Ga$_3$CoHf$_2$ (space group Cm, #8) was studied in r²SCAN, where its g(E$_F$) equals 0.43 per eV per atom.
Within r²SCAN, InAg$_4$Mg$_2$ (space group P1, #1) is found to have a d$_{NN}$(Mg–Ag) of 2.72 Å, a minimum Ag–Ag interatomic distance of 2.78 Å and a d$_{NN}$(Ag–In) of 2.78 Å.
Within r²SCAN, W$_2$ScCuO$_8$ (space group P$\bar{1}$, #2) is found to have an avg. Bader charge (Cu) of 0.86 e, an avg. Bader charge (Sc) of 2.20 e, an avg. Bader charge (W) of 3.07 e and an avg. Bader charge (O) of -1.15 e.
Within r²SCAN, V$_4$MgS$_8$ (space group F$\bar{4}$3m, #216) is found to have a d$_{NN}$(V–S) of 2.33 Å and a d$_{NN}$(Mg–S) of 2.37 Å.